La3BiSn4O14 (space group R-3m)
functional: HSE06
theoretical E_gap: 4.5 eV

NiIn6Bi2 (space group P-62m)
functional: HSE06
theoretical E_gap: 0.0 eV

LiAg2CuBr4 (space group Pmn21)
functional: HSE06
theoretical E_gap: 2.7 eV

Cu3Mo2O9 (space group Pnma)
functional: HSE06
theoretical E_gap: 3.5 eV